Calculated properties

## InGaAlN3 (P3m1)
PET-OMat-S (machine-learned potential) results
energy of formation: -0.55 eV/atom